| Crystal | Space group | Case | Method | Result |
|---|---|---|---|---|
| La₅Pt₂O₁₂ | C2/m | - | HSE06 | theoretical least direct gap 0.66 eV |
| Ca2AlSi3 | Imm2 | - | PBEsol | phonon-limited resistivity at 300 K along the best direction 26.87 μΩ cm; ratio of the highest to the lowest resistivity by direction 2.17; phonon-limited resistivity at 77 K by Ziman's formula 6.73 μΩ cm; rise of the phonon-limited resistivity with temperature at 300 K 0.365 % per K; Drude lifetime of the electrons at 300 K 7.4 fs; plasma energy in PBEsol 4.09 eV |
| ordered Pd₃Ga₀.₅Al₀.₅ | P4/mmm | (113) surface | r2SCAN | surface energy 1.43 J/m2 |
| Pb₄ZrTi₃O₁₂ | I4mm | - | HSE06 | volume 13.8 Å³/atom |